DFT results

| Crystal | System | Functional | Remark | Result |
|---|---|---|---|---|
| fluorinated wz-ZnO(101̄0), 11.9 F nm⁻² | ligand transfer F* + BCl3 → Cl* + BFCl2, which hands Cl to a top Zn atom (originally bonded to 4 F and 1 O), in-plane supercell area: 1.34 nm2 | r2SCAN+rVV10 | the surface is metastable, as it has a lower form | length of the Cl–Zn bond formed in the reaction, in the product geometry 2.29 Å |
| the gas-phase ligand exchange Al(CH3)2Cl + BH3 → AlH(CH3)Cl + BH2CH3 | - | PBE0-D3(BJ)//ωB97X-D3(BJ) | not checked against measurements | enthalpy of reaction at 298 K -10.2 kJ mol⁻¹ |